Computed values

formula; space group; theory; calculated E_gap [eV]
Na2AgP; Cmcm; evGW0@r2SCAN; 1.15